α-cristobalite SiO2(101) slab bearing 4.9 single silanols (≡Si-OH) per square nanometer of surface, band of the O-H stretch of weakly hydrogen-bonded OH bonded to Si (one mode per cell) at the reacting site before the step O-MoCl4* + H2O → O-MoCl3(OH)* + HCl (earlier: MoCl5 binds at O-H and loses Cl as HCl), computational cell 1.6 nm² in area / r²SCAN+rVV10 (remark: such values missed their lab check in r2SCAN+rVV10) / wave number (harmonic): 3696 cm-1 / harmonic band position after H → D exchange: 2692 cm-1